Computed values

[PBEsol + Boltzmann transport with a constant mean free path] orthorhombic Nb₇B₄C₄ in No. 71, structure optimized with r2SCAN, axes chosen so that c > b > a (remark: the same calculation in r2SCAN missed its lab check; so anisotropic that a polycrystal's value can lie far from the mean): ordinary weak-field Hall coefficient at 295 K (negative if electron-like) (field along a) = -6.92 ×10⁻¹⁰ m³/C, ordinary weak-field Hall coefficient at 295 K (negative if electron-like) (field along b) = -7.76 ×10⁻¹⁰ m³/C, ordinary weak-field Hall coefficient at 295 K (negative if electron-like) (field along c) = -2.69 ×10⁻¹⁰ m³/C, ordinary weak-field Hall coefficient at 295 K (negative if electron-like) (averaged over directions) = -5.79 ×10⁻¹⁰ m³/C